Relaxed structures from a DFT study of Ag on W's site at the 1/2⟨111⟩ edge dislocation in W (Im-3m)

They can include metastable forms and reference structures, such as a clean host or a free molecule. Learned potentials proposed many of the starting structures, and made any amorphous part.

The defect in the dipole's cell (AgW608), relaxed in PBEsol with the first 430 atoms held:
609
Lattice="39.8148 0 0 0.4843 31.2347 -2.5757 0 0 7.7272" pbc="T T T"
W 19.298 15.622 -1.289
W 0.711 15.689 -1.291
W 3.355 15.82 -1.294
W 16.659 15.759 -1.286
W 6.01 15.929 -1.294
W 14.012 15.882 -1.284
W 8.679 15.984 -1.291
W 11.351 15.967 -1.287
W 0.592 20.234 -1.29
W 19.429 20.182 -1.291
W 3.272 20.339 -1.292
W 16.762 20.297 -1.286
W 5.967 20.417 -1.292
W 11.377 20.444 -1.288
W 14.076 20.389 -1.286
W 8.672 20.455 -1.29
W 3.152 24.807 -1.289
W 16.925 24.777 -1.291
W 5.909 24.88 -1.291
W 8.663 24.918 -1.29
W 11.415 24.911 -1.289
W 14.168 24.861 -1.289
W 40.011 29.091 -1.287
W 3.028 29.21 -1.289
W 17.08 29.177 -1.29
W 5.849 29.31 -1.29
W 14.257 29.289 -1.29
W 8.653 29.368 -1.291
W 11.45 29.361 -1.29
W 5.374 9.097 -0.057
W 7.901 9.272 -0.063
W 0.574 0.068 -0.001
W 17.627 0.074 -0.002
W 3.426 0.197 -0.001
W 14.772 0.211 -0.003
W 6.273 0.311 -0.003
W 11.928 0.324 0
W 9.102 0.365 -0.002
W 26.237 4.12 -0.001
W 29.012 4.095 0
W 31.789 4.123 0.001
W 23.455 4.192 0
W 34.573 4.195 0
W 20.657 4.295 0.002
W 37.372 4.295 -0.003
W 0.37 4.408 -0.006
W 17.84 4.415 0.005
W 3.21 4.536 -0.01
W 14.991 4.553 0.006
W 6.105 4.687 -0.01
W 12.079 4.715 -0.001
W 9.093 4.819 0
W 23.569 8.638 -0.002
W 26.292 8.576 -0.002
W 29.019 8.553 -0.001
W 31.748 8.574 0.001
W 34.474 8.634 0.002
W 20.855 8.729 0.001
W 37.193 8.722 -0.002
W 18.154 8.838 0.008
W 39.901 8.827 -0.008
W 2.76 8.949 -0.023
W 15.489 8.968 0.026
W 10.375 9.293 0.041
W 29.024 13.022 -0.001
W 31.713 13.048 0.002
W 23.664 13.137 -0.005
W 26.338 13.055 -0.004
W 34.39 13.124 0.003
W 37.052 13.234 0.002
W 21.007 13.252 -0.003
W 18.364 13.384 -0.001
W 39.701 13.363 0
W 2.523 13.502 -0.004
W 15.731 13.528 0.002
W 5.157 13.643 -0.005
W 7.801 13.742 -0.004
W 13.098 13.666 0.002
W 10.452 13.753 0
W 18.472 17.949 0.001
W 39.592 17.923 -0.003
W 2.43 18.047 -0.005
W 5.097 18.148 -0.005
W 15.82 18.071 0.002
W 7.779 18.21 -0.003
W 10.468 18.217 0
W 13.151 18.166 0.002
W 18.644 22.481 -0.005
W 2.308 22.552 -0.002
W 5.031 22.632 -0.004
W 15.933 22.578 -0.001
W 7.758 22.681 -0.003
W 10.486 22.687 -0.001
W 13.212 22.651 0
W 18.875 26.91 -0.005
W 2.158 26.983 0
W 16.072 27.02 -0.002
W 4.952 27.076 -0.002
W 7.733 27.134 -0.003
W 10.508 27.145 -0.002
W 13.285 27.104 -0.001
W 38.972 31.217 -0.001
W 12.895 9.13 0.063
W 7.845 6.914 1.249
W 22.458 2.027 1.288
W 36.509 2.071 1.286
W 19.623 2.152 1.289
W 39.346 2.193 1.285
W 2.385 2.325 1.284
W 16.77 2.29 1.288
W 13.895 2.44 1.286
W 5.261 2.468 1.286
W 8.141 2.579 1.282
W 11.014 2.568 1.288
W 28.098 6.325 1.287
W 30.85 6.332 1.288
W 22.591 6.436 1.289
W 25.346 6.362 1.287
W 33.605 6.383 1.288
W 19.829 6.534 1.292
W 36.365 6.465 1.286
W 17.058 6.646 1.3
W 39.13 6.564 1.281
W 2.091 6.674 1.271
W 4.908 6.789 1.259
W 14.248 6.765 1.31
W 11.331 6.902 1.325
W 25.418 10.831 1.284
W 28.12 10.79 1.286
W 30.826 10.796 1.288
W 33.528 10.847 1.29
W 22.728 10.913 1.284
W 36.219 10.936 1.29
W 20.054 11.022 1.287
W 38.894 11.047 1.287
W 17.401 11.149 1.293
W 1.731 11.175 1.279
W 4.355 11.326 1.27
W 14.775 11.3 1.302
W 6.958 11.479 1.267
W 9.565 11.543 1.288
W 12.173 11.461 1.306
W 22.818 15.442 1.283
W 36.124 15.464 1.291
W 20.178 15.576 1.285
W 38.766 15.598 1.287
W 1.592 15.734 1.284
W 17.539 15.714 1.289
W 14.896 15.844 1.292
W 4.239 15.86 1.281
W 12.24 15.945 1.29
W 6.899 15.955 1.283
W 9.57 15.986 1.287
W 1.483 20.271 1.284
W 17.653 20.261 1.288
W 4.169 20.369 1.283
W 6.868 20.435 1.285
W 12.278 20.431 1.289
W 14.973 20.361 1.29
W 9.574 20.457 1.287
W 1.309 24.746 1.289
W 17.845 24.745 1.283
W 4.072 24.835 1.286
W 15.086 24.836 1.286
W 6.828 24.898 1.285
W 9.58 24.921 1.286
W 12.332 24.899 1.287
W 1.141 29.131 1.288
W 18.025 29.135 1.285
W 3.97 29.246 1.286
W 6.786 29.336 1.285
W 12.383 29.343 1.285
W 15.196 29.255 1.286
W 9.586 29.374 1.285
W 3.644 8.994 2.544
W 6.228 9.16 2.504
W 8.746 9.3 2.54
W 18.579 0.028 2.575
W 1.525 0.112 2.575
W 4.377 0.238 2.574
W 15.724 0.166 2.573
W 7.218 0.338 2.571
W 12.874 0.291 2.574
W 10.042 0.362 2.574
W 27.163 4.106 2.575
W 29.937 4.099 2.576
W 32.716 4.143 2.576
W 24.384 4.164 2.575
W 35.505 4.226 2.575
W 21.591 4.258 2.577
W 38.308 4.331 2.572
W 1.313 4.449 2.568
W 18.781 4.373 2.579
W 15.946 4.505 2.583
W 4.167 4.583 2.566
W 7.089 4.737 2.574
W 13.058 4.661 2.581
W 10.076 4.81 2.566
W 24.476 8.614 2.573
W 27.2 8.563 2.574
W 29.928 8.555 2.576
W 32.656 8.59 2.577
W 21.758 8.696 2.575
W 35.381 8.661 2.577
W 19.052 8.8 2.581
W 38.098 8.755 2.572
W 0.982 8.865 2.564
W 16.375 8.921 2.593
W 13.754 9.07 2.625
W 11.222 9.255 2.642
W 27.232 13.038 2.573
W 29.921 13.024 2.576
W 24.554 13.105 2.571
W 32.607 13.068 2.578
W 21.891 13.211 2.572
W 35.28 13.158 2.579
W 19.244 13.339 2.574
W 37.936 13.276 2.577
W 0.766 13.408 2.574
W 16.608 13.479 2.577
W 3.401 13.55 2.571
W 13.976 13.623 2.578
W 6.037 13.683 2.571
W 11.336 13.732 2.577
W 8.685 13.758 2.573
W 19.353 17.905 2.576
W 0.66 17.966 2.572
W 16.705 18.033 2.577
W 3.317 18.084 2.57
W 14.043 18.138 2.578
W 5.99 18.174 2.571
W 8.675 18.219 2.573
W 11.364 18.205 2.576
W 16.838 22.548 2.574
W 3.215 22.581 2.572
W 14.12 22.63 2.576
W 5.939 22.653 2.572
W 8.667 22.688 2.573
W 11.395 22.68 2.575
W 3.09 27.016 2.574
W 17.005 26.986 2.572
W 5.88 27.1 2.573
W 8.658 27.144 2.573
W 11.433 27.137 2.574
W 14.212 27.08 2.574
W 20.015 31.216 2.575
W 3.022 6.712 3.841
W 5.87 6.835 3.829
W 5.223 11.382 3.842
W 7.826 11.514 3.846
W 20.57 2.109 3.864
W 37.454 2.111 3.861
W 0.48 2.236 3.86
W 17.724 2.243 3.864
W 3.342 2.372 3.86
W 14.856 2.39 3.862
W 6.223 2.512 3.862
W 11.973 2.532 3.86
W 9.099 2.584 3.859
W 26.263 6.345 3.862
W 29.015 6.322 3.863
W 31.768 6.345 3.864
W 23.51 6.408 3.863
W 34.524 6.407 3.863
W 20.75 6.499 3.866
W 37.286 6.497 3.86
W 0.238 6.599 3.854
W 17.984 6.607 3.872
W 15.193 6.724 3.884
W 8.96 6.919 3.85
W 12.319 6.864 3.899
W 26.318 10.813 3.861
W 29.022 10.786 3.862
W 31.728 10.808 3.864
W 23.624 10.882 3.859
W 34.427 10.874 3.866
W 20.943 10.983 3.861
W 37.113 10.971 3.865
W 18.283 11.105 3.866
W 39.78 11.088 3.86
W 2.609 11.222 3.852
W 15.648 11.246 3.874
W 13.041 11.413 3.883
W 10.437 11.53 3.874
W 21.058 15.53 3.86
W 37.005 15.508 3.865
W 39.646 15.643 3.862
W 18.419 15.668 3.863
W 2.473 15.778 3.858
W 15.778 15.802 3.867
W 5.124 15.897 3.857
W 13.127 15.916 3.867
W 7.788 15.974 3.86
W 10.46 15.981 3.864
W 18.542 20.222 3.863
W 2.377 20.306 3.859
W 15.868 20.331 3.865
W 5.068 20.395 3.859
W 7.77 20.447 3.861
W 13.178 20.412 3.865
W 10.476 20.453 3.863
W 2.231 24.778 3.863
W 16.005 24.808 3.861
W 4.99 24.859 3.861
W 7.746 24.911 3.861
W 10.498 24.919 3.862
W 13.25 24.882 3.862
W 18.971 29.092 3.86
W 2.086 29.171 3.863
W 16.137 29.217 3.861
W 4.91 29.28 3.861
W 13.319 29.319 3.861
W 7.72 29.356 3.861
W 10.518 29.371 3.861
W 16.676 0.12 5.149
W 5.325 0.277 5.149
W 13.822 0.253 5.149
W 8.161 0.356 5.148
W 36.438 4.259 5.149
W 39.246 4.369 5.146
W 2.259 4.491 5.142
W 5.133 4.634 5.141
W 11.078 4.768 5.137
W 25.384 8.593 5.149
W 39.001 8.79 5.146
W 1.873 8.905 5.135
W 4.513 9.043 5.108
W 7.064 9.223 5.073
W 28.128 13.027 5.149
W 25.445 13.078 5.147
W 22.777 13.173 5.147
W 20.125 13.295 5.148
W 1.645 13.455 5.149
W 4.278 13.598 5.146
W 6.918 13.717 5.147
W 38.711 17.879 5.149
W 1.544 18.008 5.147
W 4.206 18.118 5.146
W 6.884 18.195 5.147
W 17.742 22.515 5.148
W 4.122 22.608 5.147
W 6.848 22.669 5.148
W 17.939 26.949 5.147
W 6.806 27.119 5.148
W 9.583 27.148 5.149
W 15.141 27.052 5.149
W 39.438 0.025 5.15
W 2.475 0.155 5.151
W 10.984 0.347 5.151
W 25.311 4.14 5.151
W 28.088 4.098 5.151
W 30.863 4.108 5.152
W 22.524 4.224 5.152
W 33.644 4.167 5.151
W 19.72 4.334 5.154
W 16.896 4.459 5.158
W 14.028 4.606 5.156
W 8.095 4.783 5.159
W 28.11 8.556 5.15
W 30.838 8.562 5.152
W 33.565 8.611 5.153
W 22.663 8.666 5.15
W 36.287 8.69 5.151
W 19.952 8.763 5.154
W 17.263 8.878 5.163
W 14.616 9.017 5.187
W 12.057 9.2 5.225
W 9.556 9.3 5.156
W 30.817 13.033 5.152
W 33.499 13.094 5.154
W 36.167 13.195 5.154
W 38.819 13.319 5.152
W 17.486 13.431 5.151
W 14.854 13.577 5.154
W 12.218 13.703 5.154
W 9.568 13.762 5.15
W 20.233 17.86 5.15
W 17.589 17.992 5.153
W 14.932 18.106 5.154
W 9.572 18.221 5.15
W 12.259 18.189 5.153
W 1.403 22.52 5.151
W 15.027 22.606 5.151
W 9.577 22.69 5.15
W 12.304 22.668 5.151
W 1.223 26.947 5.152
W 4.022 27.047 5.15
W 12.358 27.123 5.15
W 20.968 31.17 5.151
W 35.567 2.032 6.438
W 21.515 2.067 6.44
W 18.675 2.197 6.44
W 38.399 2.151 6.436
W 1.431 2.28 6.436
W 15.814 2.339 6.439
W 4.301 2.42 6.437
W 12.933 2.49 6.436
W 7.182 2.55 6.436
W 10.057 2.582 6.439
W 27.181 6.332 6.438
W 29.933 6.325 6.439
W 24.428 6.383 6.439
W 32.686 6.362 6.44
W 35.444 6.435 6.438
W 21.671 6.467 6.441
W 38.208 6.53 6.435
W 1.163 6.636 6.426
W 18.907 6.569 6.446
W 3.961 6.749 6.413
W 6.849 6.882 6.393
W 27.219 10.799 6.437
W 29.924 10.788 6.439
W 32.629 10.825 6.441
W 21.835 10.947 6.436
W 24.52 10.855 6.435
W 35.324 10.903 6.442
W 38.005 11.008 6.439
W 0.849 11.131 6.433
W 19.167 11.063 6.44
W 16.523 11.196 6.447
W 3.483 11.273 6.424
W 6.089 11.435 6.417
W 8.694 11.537 6.429
W 21.938 15.485 6.435
W 37.886 15.553 6.44
W 16.128 6.685 6.456
W 13.293 6.811 6.466
W 10.273 6.922 6.451
W 13.906 11.357 6.457
W 11.304 11.501 6.455
W 28.163 24.266 -1.357
W 27.299 19.749 -1.305
W 29.905 19.706 -1.278
W 32.512 19.802 -1.265
W 24.693 19.892 -1.309
W 22.074 20.048 -1.298
W 35.119 19.964 -1.274
W 37.751 20.109 -1.284
W 25.267 24.436 -1.323
W 34.639 24.489 -1.267
W 22.456 24.559 -1.307
W 37.437 24.605 -1.275
W 0.389 24.713 -1.285
W 19.686 24.674 -1.297
W 28.526 28.654 -1.296
W 31.411 28.682 -1.288
W 25.654 28.759 -1.287
W 34.293 28.818 -1.286
W 22.773 28.91 -1.291
W 19.918 29.048 -1.291
W 37.163 28.962 -1.286
W 31.768 24.362 -1.241
W 26.545 22.054 -0.071
W 26.381 17.544 -0.005
W 29.029 17.485 0
W 31.68 17.523 0.003
W 34.32 17.64 0.003
W 23.744 17.668 -0.005
W 21.112 17.813 -0.002
W 36.953 17.784 0.001
W 29.038 21.959 -0.01
W 23.979 22.225 -0.034
W 34.096 22.187 0.041
W 36.729 22.334 0.015
W 21.331 22.366 -0.013
W 39.413 22.451 0.004
W 27.499 26.474 0.008
W 30.527 26.498 -0.041
W 24.549 26.648 -0.01
W 33.466 26.606 0.013
W 36.336 26.749 0.008
W 21.691 26.787 -0.008
W 39.166 26.874 0.003
W 27.608 30.896 -0.002
W 30.432 30.879 0.003
W 24.768 30.995 -0.001
W 33.266 30.96 0
W 21.916 31.126 0
W 36.118 31.086 -0.002
W 31.548 22.013 0.073
W 26.22 24.379 1.25
W 25.277 1.926 1.287
W 28.079 1.87 1.288
W 30.874 1.886 1.288
W 33.684 1.96 1.289
W 25.47 15.329 1.282
W 28.136 15.264 1.284
W 30.807 15.269 1.29
W 33.473 15.344 1.293
W 28.167 19.727 1.27
W 30.776 19.735 1.307
W 25.56 19.834 1.266
W 33.382 19.849 1.309
W 22.95 19.997 1.275
W 35.995 20.013 1.298
W 20.314 20.138 1.283
W 38.634 20.152 1.289
Ag 29.498 24.345 1.281
W 32.752 24.388 1.324
W 23.392 24.521 1.264
W 35.575 24.529 1.309
W 20.606 24.636 1.277
W 38.361 24.642 1.296
W 26.607 28.721 1.28
W 29.49 28.651 1.288
W 32.374 28.727 1.296
W 23.728 28.863 1.284
W 35.253 28.869 1.29
W 20.866 29.003 1.285
W 38.115 29.006 1.289
W 27.391 21.998 2.508
W 24.849 22.173 2.531
W 27.263 17.514 2.572
W 29.913 17.487 2.575
W 24.622 17.623 2.57
W 32.562 17.556 2.579
W 35.199 17.687 2.579
W 21.99 17.765 2.573
W 37.833 17.831 2.575
W 29.897 21.962 2.598
W 32.397 22.068 2.646
W 34.969 22.238 2.607
W 22.223 22.323 2.558
W 19.544 22.442 2.569
W 37.623 22.376 2.585
W 0.501 22.486 2.578
W 28.452 26.489 2.616
W 31.478 26.48 2.568
W 25.51 26.598 2.562
W 22.639 26.743 2.565
W 34.428 26.656 2.585
W 37.284 26.792 2.582
W 19.81 26.871 2.57
W 40.102 26.911 2.578
W 28.552 30.877 2.573
W 31.376 30.899 2.578
W 25.718 30.955 2.576
W 34.218 31.001 2.576
W 22.868 31.082 2.576
W 37.069 31.129 2.574
W 26.43 19.789 3.84
W 23.825 19.948 3.848
W 27.204 24.354 3.814
W 24.328 24.481 3.84
W 21.53 24.598 3.848
W 26.212 1.901 3.863
W 29.01 1.869 3.864
W 31.808 1.904 3.864
W 23.399 1.991 3.863
W 34.623 1.995 3.864
W 26.358 15.302 3.857
W 29.026 15.258 3.862
W 31.697 15.287 3.867
W 23.702 15.402 3.858
W 34.358 15.381 3.869
W 29.039 19.702 3.855
W 31.643 19.76 3.881
W 34.25 19.907 3.883
W 21.196 20.094 3.856
W 36.872 20.063 3.871
W 39.52 20.194 3.863
W 30.812 24.27 3.934
W 33.701 24.445 3.896
W 36.51 24.567 3.88
W 18.765 24.709 3.857
W 39.282 24.678 3.869
W 27.569 28.676 3.863
W 30.454 28.656 3.871
W 24.688 28.811 3.861
W 33.327 28.766 3.863
W 36.209 28.916 3.865
W 21.819 28.958 3.86
W 39.063 29.049 3.865
W 28.145 17.493 5.148
W 25.501 17.582 5.147
W 22.867 17.718 5.146
W 28.227 21.944 5.088
W 25.708 22.122 5.096
W 23.105 22.277 5.126
W 20.441 22.404 5.141
W 23.588 26.698 5.141
W 20.75 26.83 5.144
W 35.167 31.042 5.15
W 30.797 17.499 5.155
W 33.441 17.597 5.154
W 36.076 17.736 5.155
W 30.713 21.954 5.223
W 33.236 22.136 5.205
W 35.845 22.289 5.174
W 38.515 22.414 5.159
W 29.488 26.383 5.151
W 26.482 26.536 5.152
W 32.494 26.544 5.151
W 35.388 26.706 5.16
W 38.225 26.834 5.156
W 26.662 30.925 5.15
W 29.492 30.868 5.151
W 32.322 30.929 5.153
W 23.819 31.037 5.153
W 38.021 31.173 5.15
W 27.146 1.883 6.44
W 29.941 1.872 6.44
W 32.744 1.93 6.44
W 24.338 1.957 6.438
W 27.246 15.278 6.435
W 29.917 15.26 6.439
W 32.585 15.314 6.444
W 24.585 15.364 6.432
W 35.241 15.42 6.443
